cubic Sr$_2$TlTaO$_6$ in Fm-3m by PBEsol → volume 14 Å³/atom
FeIr7 in Fm-3m, at 15 GPa by r2SCAN (remark: not the ground state) → volume 14 Å³/atom
cubic HfPdCuGa in F-43m by PBEsol → volume 15 Å³/atom
monoclinic SrAgO$_2$ in C2/m, [001] axis strained uniaxially by +2.4% by r2SCAN+D3(BJ) → volume 15 Å³/atom